DFT results

the aqueous equilibrium [In(H2O)6]³⁺ + C2F3O2⁻ ⇌ [In(C2F3O2)(H2O)5]²⁺ + H2O (ligand, in any protonation state: trifluoroacetate) was studied in PBE0-D3(BJ)/SMD//B3LYP-D4 with 12 explicit outer waters (remark: the same calculation in ωB97M-V/SMD missed its lab check; the method's mean absolute error on like measurements is 2.2 log units), where its log10 of the association constant at 25 °C equals 3.1.

the CsCl-type RuAl Σ3 (111)[1-10] symmetric tilt boundary with Mn replacing Al (solute coverage 1.62 atoms/nm²) was studied in RPBE (remark: not checked against measurements; the solute's site lies off the boundary plane), where its minimum E_seg with respect to an equivalent bulk RuAl site (negative if bound) equals 0.04 eV.

the reaction Si(GeH3)Cl3(g) + e⁻ → SiCl3(g) + GeH3⁻(g) was studied in ωB97M-V//ωB97X-D3(BJ) (remark: not checked against measurements), where its E_th (thermochemical, 0 K) equals 1.54 eV.

polar orthorhombic (Pca21) Hf0.5Zr0.5O2 with Si on 6.25% of the cation sites ((001) film at -3% biaxial strain, one quasi-random Hf15Zr15Si2O64 cell, single domain, axis 1 the long one and 3 along the polarization as counted from fluorite) was studied in r²SCAN (remark: not checked against measurements; functionals disagree widely), where its e33 piezoelectric coefficient equals 0.15 C/m².

Within ωB97X-D3(BJ), the product complex of the gas-phase reaction Mo(N(CH3)2)4 + SiH3NHSiH3 → Mo(N(SiH3)2)(N(CH3)2)3 + HN(CH3)2 (singlet; second reactant: a molecular model of an imide bridge; surface modeled: silicon nitride) is found to have an entropy relative to the separated reactants at 298 K and 1 bar of -201.9 J/(mol K), an additional inter-reactant Mo–Si bond distance of 3.19 angstrom, a MBO(Mo–Si) for the additional bond between reactants 1 and 2 of 0.12 and a Hirshfeld partial charge summed over the first reactant's atoms of 0.24 e.

a short-circuited TaN(111)/Al0.75Y0.25N(0001)/TaN(111) capacitor with a wurtzite film and Ta-terminated electrodes (idealized single-domain stack with sharp interfaces, film of 8 cation planes with minority cations ordered in zigzag chains, its in-plane lattice imposed on TaN (NaCl prototype)) was studied in RPBE on r²SCAN+rVV10 geometries (remark: the same calculation in HSE06 missed its lab check; the electrode is strained by up to 7.8%; an electrode reconstructed), where its electron barrier height for polarization directed away from the interface equals 0.81 eV, its n-type Schottky barrier with polarisation pointing towards the interface equals 1.20 eV, its hole Schottky barrier height with polarization pointing away from the interface equals 2.05 eV and its p-type SBH (polarization into the interface) equals 1.66 eV.

A Ga atom (bonded to 4 O; 2.25 Å from the defect) at an O vacancy holding two H (charge +2; as one H on metal and a hydroxyl; the missing O was bonded to 3 Ga; nearest metals Ga at 1.8 Å, Ga at 1.9 Å, Ga at 2.2 Å, Ga at 2.8 Å and Ga at 2.9 Å) in a-Ga2O3 was studied in r²SCAN (remark: such values missed their lab check; a learned potential made the glass), where its ⁷¹Ga NMR quadrupolar coupling parameter C_Q equals 13.8 MHz and its EFG asymmetry parameter η equals 0.78.

Within r²SCAN, cubic tantalum metal in Im-3m (hydrostatic tensile loading) (remark: past the first instability in r2SCAN) is found to have an interatomic distance of the Ta-Ta neighbours stretched most by the load at an average linear strain of 20% of 3.432 angstrom and an interatomic distance of the Ta-Ta neighbours stretched most by the load at an average linear strain of 22% of 3.490 angstrom.

Within HSE06 on r²SCAN geometries, an In atom (bonded to 5 O at 2.04 to 2.27 Å) in amorphous InGaZnO4 quenched at 270 K/ps (quenched structure 8, no defects) (remark: such values missed their lab check, which had only other elements; a learned potential made the glass) is found to have a ¹¹⁵In NQCC (C_Q) of -292 MHz.

the gas-phase dissociation SiCpCl2 → SiCl2 + Cp was studied in ωB97M-V//ωB97X-D3(BJ) (remark: not checked against measurements), where its dissociation energy at 0 K equals 1.10 eV.

Within r²SCAN, a V_O–La complex (2 La in place of 2 Hf adjacent to the vacancy) near the HfO2/InGaZn4O7 interface (both amorphous) (distance from interface 1 into the amorphous HfO2: 0.2 Å) (remark: one site in one model; the defect moves or rebonds away from this site; a lower structure may be missing; not checked against measurements) is found to have a passivation reaction energy (negative if exothermic) exchanging atoms with double hcp La and hcp Hf (Fermi level at mid-gap of amorphous InGaZn4O7) of 4.80 eV.

Within LAK ΔSCF on r²SCAN geometries, an O atom (of a hydroxyl; neighbours Zn at 1.95 Å (which has 4 O), In at 2.21 Å (6 O), In at 2.21 Å (5 O); H at 1.060 Å; 1.06 Å from the defect) at interstitial H (charge -1; as a hydroxyl; nearest metals Zn at 2.2 Å, In at 2.4 Å, Zn at 2.5 Å, In at 2.6 Å and Zn at 2.6 Å) in amorphous indium-zinc oxide (1:3 In:Zn) (remark: a learned potential made the glass; it may ionize in a larger cell; metals trap two of the electrons, and in HSE06 such forms are almost never as stable as charge +1; includes a lasting rearrangement of the glass; without the cell's charged background, about 0.2 eV higher per unit of positive charge) is found to have an O 1s core-level binding energy shift relative to the O average in the defect-free film of 0.60 eV.

Within HISS, As substituting for O (As_{O}) in monoclinic hafnia in P2_1/c (on O bonded to 3 Hf at 2.08 Å on average, magnetization 1 μB per cell at charge +2 and 0 μB per cell at charge +1, not the lowest-energy form at charge +1) (remark: it has rearranged away from the named sites; one charge is never the lowest (negative U); the host also self-traps holes; such values missed their lab check) is found to have an E_em for hole capture at q = +1 (vertical, if radiative) of 2.30 eV and an optical ionization energy (vertical) for hole detrapping from charge +2 of 4.28 eV.

Within r²SCAN, an O vacancy near the interface of monoclinic HfO2 with its (001) face on amorphous SiO2 (2.2 Å into the amorphous SiO2 from interface 1, total charge 0, reaction: among the atoms of Si-Si + a free H atom, a step that breaks Si-Si and Si-O and forms Si-H) (remark: one path at one site in one model; the start is hardly a minimum; not checked against measurements) is found to have an energy of the initial state relative to the neutral site alone and a free H atom of -0.07 eV.

F substituting for As (F_{As}) in gallium(III) arsenide (charge +1, spin 1/2, about Cs symmetry, nucleus: Ga with 3 As at 2.40 to 2.42 Å, 4.21 Å from the atom with the most spin) was studied in DD-PBE0 on HSE06 geometries (remark: this charge is never the stable one), where its net unpaired spin inside the atomic Voronoi polyhedron equals 0.085 electrons.

the isolated neutral Pd–Au diatomic system (lowest state found, E_int/V_nn, with V_nn the nuclear repulsion energy) was studied in scalar-relativistic r²SCAN (remark: not checked against measurements), where its screening function φ(0.4 Å) equals 0.0620, its screening function φ(0.45 Å) equals 0.0485, its screening function φ(0.5 Å) equals 0.0385, its screening function φ(0.6 Å) equals 0.0254, its screening function φ(0.7 Å) equals 0.0170 and its screening function φ(0.8 Å) equals 0.0114.

Within r²SCAN+SOC + Boltzmann transport with a constant relaxation time, WC-type tantalum mononitride (r2SCAN-optimized geometry) (remark: the same calculation in r2SCAN missed its lab check on Hall coefficients for a constant mean free path; its Fermi surface is small, so slight doping could change this greatly) is found to have a weak-field ordinary Hall coefficient at 295 K with the magnetic field along the a axis of 1840 ×10⁻¹⁰ m³/C, an ordinary part of the weak-field Hall coefficient at 295 K for H//c (R_H < 0 if electron-like) of 1490 ×10⁻¹⁰ m³/C and an ordinary Hall coefficient R_0 in the weak-field limit at 295 K, averaged over directions (negative for electron-like carriers) of 1730 ×10⁻¹⁰ m³/C.

Within GGA-PBEsol, zirconium replacing tungsten at the pure edge (1/2)⟨111⟩ dislocation in cubic tungsten in Im-3m (1/2⟨111⟩(110) slip system, dislocation line along ⟨112⟩, one defect every 7.7 Å along the dislocation) is found to have a distance between Zr and its closest neighboring atom in the bulk of 2.77 angstrom and a Löwdin charge of Zr in the bulk of -0.08 e.

gaseous GaH3 (name: gallium trihydride) was studied in ωB97M-V//ωB97X-D3(BJ), where its H 1s AO contribution to the ionized MO (vertical ionization) equals 67 %, its Ga 4p AO contribution to the ionized MO (vertical ionization) equals 27 %, its hole-orbital weight outside the occupied free-atom shells (vertical ionization) equals 5 % and its r_rms of the orbital vacated on vertical ionisation equals 1.6 angstrom.

Within HSE, N substituting for O (N_{O}) in theta-aluminum oxide (charge +2, spin 1/2, on the O site with 3 Al at a mean 1.83 Å, about C1 symmetry, nucleus: N with 1 O at 1.38 Å and 2 Al at 1.91 to 2.08 Å, part of the defect and with the most spin) is found to have an isotropic ¹⁴N hfcc of 30.1 MHz, a ¹⁴N anisotropic hyperfine constant b (A∥ = a + 2b) of 37.5 MHz, a ¹⁴N nuclear quadrupole coupling constant of -6.87 MHz, an EFG asymmetry parameter η of 0.60, a net unpaired spin inside the atomic Voronoi polyhedron of 0.711 electrons and a net s-electron spin within the atom's projector augmented-wave sphere of 0.020 electrons.

Within rev-vdW-DF2//r²SCAN+rVV10, the reaction Hf* + 4 F* + 3 HCOOH(g) → Hf vacancy + HfF(HCOO)3(g) + 3 HF(g) at a top Hf atom (originally bonded to already come out onto the surface, 6.3 Å from its site, and has 6 F) on fluorinated (-111) surface of monoclinic HfO2 with 18.3 F atoms per nm² (rebuilt surface geometry, in-plane cell area 1.31 nm²) (remark: r2SCAN+rVV10 missed its lab check on which materials etch; the surface has many rebuilt forms, and lower ones may exist; the surface is metastable, as it has a lower form) is found to have an energy of the overall reaction per atom removed of 2.87 eV.

Within scalar-relativistic Hartree-Fock, the isolated neutral As–Sb diatomic system (lowest electronic state found, relative to the separated-atom limit) (remark: not checked against measurements) is found to have an interaction potential at an internuclear distance of 2.2 Å of -0.259 eV.

Within HSE06 on r²SCAN+rVV10 geometries, HfO2:Y (Pca2₁, 6.25% cation-site substitution, 1.56% of O sites vacant for charge balance) ((111) film, +2% biaxial strain, one Hf30Y2O63 SQS) (remark: not checked against measurements) is found to have a calculated bandgap energy (counting any defect levels) of 5.0 eV.

Within r²SCAN, an O atom (neighbours Ga at 1.96 Å (which has 3 O), In at 2.15 Å (4 O), In at 2.23 Å (5 O), In at 2.35 Å (6 O); 2.56 Å from the defect) at an O vacancy holding one H (charge 0; as H on metal; the missing O was bonded to 3 In and 1 Ga; nearest metals Ga at 1.6 Å, In at 2.3 Å, In at 2.5 Å, In at 3.6 Å and Ga at 3.8 Å) in amorphous InGaZnO_x (In/Ga/Zn molar ratio 3/1/1) (remark: not checked against measurements; a learned potential made the glass; it may ionize in a larger cell; this form is never the stable one in HSE06) is found to have a ¹⁷O isotropic hfcc of -122 MHz, an oxygen-17 principal hyperfine parameter A of smallest magnitude of -111 MHz, an intermediate-magnitude principal value of the ¹⁷O hyperfine tensor of -111 MHz and a largest-magnitude ¹⁷O A-tensor principal component of -145 MHz.

Within r²SCAN-D4/SMD//B3LYP-D4, the aqueous oxidation of the Si-C bond of Si(OH)3-CH2SiH3 (a cluster model of SiC or SiCO) by H2O2 with F⁻ (3 further explicit waters, etchant at 1 mol/L, its parts already together, multistep oxidation) (remark: this method missed its lab check) is found to have a Gibbs free energy of association of the separated reactants into the reactant complex at 25 °C of -4.7 kJ/mol, a ΔG_IM relative to the sum of the isolated reactants (adduct intermediate, T = 25 °C) of 62.3 kJ/mol, a Gibbs energy of the second transition state relative to the separated reactants (C-O forms, Si-C breaks, O-O breaks and H transfer, 25 °C) of 101.9 kJ/mol and a relative Gibbs energy of the post-reaction complex (25 °C, separated reactants as zero) of -307.7 kJ/mol.

the wet chemical oxidation of the Si-Si bond in silicon (cluster model Si(SiH3)2F-SiH3) by aqueous HO2⁻ (with 3 extra water molecules treated explicitly, 1 mol L⁻¹ etchant, oxidation via a multistep mechanism) was studied in ωB97M-V/C-PCM//B3LYP-D4 (remark: this method missed its lab check), where its Gibbs energy of the fourth transition state relative to the separated reactants (Si-O forms, Si-Si breaks, O-O breaks and H transfer, 25 °C) equals -8.8 kJ/mol and its relative Gibbs energy of the post-reaction complex (25 °C, separated reactants as zero) equals -549.2 kJ/mol.

Within GGA-PBEsol, orthorhombic Rh5Ge3 in Pbam (r²SCAN geometry, c < a < b setting) is found to have a Sharvin conductance per unit area through the (111) plane of 0.409 ×10¹⁵ S/m².

Within r²SCAN, Rh at an Ru site in a-Ru80P20 (averaged over sites) (remark: not checked against measurements; a learned potential made the glass) is found to have a substitution energy relative to bulk Rh and bulk Ru of -0.20 eV.

A Hf atom (in C9H24HfN3; bonded to 3 N, and to 2 N of the surface) of the adsorbed product of the step N-H* + Hf(NEtMe)4 → N-Hf(NEtMe)3* + HNEtMe on AlN(10-10) with one NH2 on each surface Al atom and one H on each surface N atom (θ = 1.08 nm⁻²) was studied in PBEsol ΔSCF on r²SCAN+rVV10 geometries (remark: not checked against measurements; the product may have lower forms; less sure for a transition metal in a compound), where its ΔBE(Hf 4f7/2) vs. Hf bonded to 4 N in Hf(NEtMe)4(g) equals -1.14 eV.

Within HSE06 on r²SCAN+rVV10 geometries, SrGeO3 in the ilmenite (FeTiO3-type) structure (at zero stress) (remark: not checked against measurements; the ilmenite-type cell's phonons weren't tested) is found to have a total energy with respect to the perovskite phase of 310.1 meV per formula unit.

the reaction Sc(Me-amd)3* + H* → Sc(Me-amd)2* + HMe-amd* on Al/Sc-terminated Al3Sc(111) (HMe-amd: N,N'-dimethylacetamidine, Me-amd: N,N'-dimethylacetamidinate) was studied in harmonic transition-state theory on r²SCAN+rVV10//rev-vdW-DF2 (remark: the same calculation in rev-vdW-DF2 missed its lab check on barriers; the saddle is only one stage's, and another may be higher; DFT didn't follow the whole path), where its log10 of the forward rate constant in site⁻¹ s⁻¹ at 200 °C and unit coverages equals -0.9, its log10 of the forward rate constant in site⁻¹ s⁻¹ at 300 °C and unit coverages equals 1.6, its log10 of the forward rate constant in site⁻¹ s⁻¹ at 400 °C and unit coverages equals 3.4 and its log10 of the reverse rate constant in s⁻¹ at 300 °C, per site at unit coverages equals 4.5.

rutile TiO2 with 2 La for Ti and 1 O vacancy in 16 formula units (lowest arrangement found, stress-free, space group P1, the ideal rutile cell's axes a ≤ b, single domain at 0 K and fixed strain) was studied in r²SCAN+rVV10 with PBEsol's Born charges and ε∞ (remark: this method missed its lab check; the rutile cell is partly reconstructed; the rutile cell can't hold a distortion that may lower it; undoped rutile TiO2 comes out much too soft), where its average static permittivity ⟨ε_s⟩ equals 62.9, its zero-frequency relative permittivity along a equals 52.5, its total (electronic + ionic) dielectric constant along b equals 62.7 and its c-axis static κ equals 73.4.